DFT (r2SCAN) gives the (311) surface of spinel CdAl2S4 (Fd-3m) (another cut) a specific surface energy of 0.76 J/m².
hybrid DFT (HSE06) predicts that monoclinic Cs<sub>2</sub>Li<sub>2</sub>SSe (#12) has a formation energy from the elements of -1.28 eV per atom.
PBE0 predicts that monoclinic calcium magnesium platinum oxide (Ca<sub>24</sub>Mg<sub>7</sub>PtO<sub>32</sub>) (#12) has a calculated bandgap of 4.12 eV.
r²SCAN+rVV10 predicts that the (211) face of yttrium zirconate pyrochlore (remark: a learned potential puts a cut that couldn't be used 0.28 J/m² lower) has a semi-local DFT electron affinity (EA) of 1.84 eV and a depth of the valence band maximum below the vacuum level in semilocal DFT of 5.18 eV.
PBE0 predicts that Ca18Mg5PtO24 (P1) has a formation energy from the elements of -2.80 eV per atom.
DFT (r2SCAN) gives the (11-2) face of monoclinic lead titanium oxide (PbTi<sub>3</sub>O<sub>7</sub>) (#15) a specific surface energy of 0.81 J/m².
r²SCAN+rVV10 gives monoclinic Ag<sub>5</sub>AuBiCs<sub>12</sub>Se<sub>2</sub>Ta<sub>5</sub>Te<sub>22</sub> (#5) a formation energy from the elements of -0.76 eV per atom.
r²SCAN0 gives triclinic strontium silver zirconium oxide (Sr<sub>16</sub>AgZr<sub>7</sub>O<sub>32</sub>) (#2) a formation energy from the elements of -3.19 eV per atom.
DFT (r2SCAN) gives half-Heusler IrMnSb (#216) a formation energy from the elements of -0.39 eV per atom.
DFT (r2SCAN) gives monoclinic zinc aluminum vanadium nitride (Zn<sub>2</sub>AlVN<sub>4</sub>) (#7) a formation energy from the elements of -0.86 eV per atom.
SCAN gives the H_i defect in SrLaAlGeO6 (R3) a change in total magnetic moment of the cell on adding one H atom of 1 μB.
DFT (r2SCAN) gives Pb2IrO4 (Pbam) a V/N of 16.5 Å³/atom.
DFT (r2SCAN) gives orthorhombic ruthenium osmium aluminum silicide (RuOs<sub>3</sub>Al<sub>4</sub>Si<sub>2</sub>) (#38) a bulk modulus B of 232 GPa.
r²SCAN+rVV10 gives a neutral chlorine-site vacancy in rhombohedral rubidium lithium magnesium chloride (Rb<sub>3</sub>LiMgCl<sub>6</sub>) (#167) a neutral vacancy formation energy E<sub>f</sub> for the highest-electronegativity element of 4.94 eV and a ΔM<sub>tot</sub> per vacancy of 1 μB.
DFT (r2SCAN) predicts that Ti4VAl10Ge5 (I4/m) has a calculated bandgap of 0.00 eV.
DFT (r2SCAN) gives monoclinic Fe-Co-Ga compound FeCo<sub>4</sub>Ga (#12) a formation energy from the elements of -0.11 eV per atom.